Simulation summary

Mg₄VO₅ (001) surface (I4/m, tetragonal)
functional: r²SCAN+rVV10
surface energy γ: 1.35 J/m2

MgNiGe2O6 (C2/c), (010) surface
functional: r²SCAN+U
surface energy γ: 1.04 J/m2

α-zirconium (0001) surface (P6₃/mmc, hexagonal)
functional: r²SCAN+rVV10
surface energy γ: 1.96 J/m2
experimental value: Zr (α (hcp), P63/mmc): mean surface energy 1.9 J/m²

Hg2TeS (Pna21), (100) surface
functional: r²SCAN+rVV10
surface energy γ: 0.27 J/m2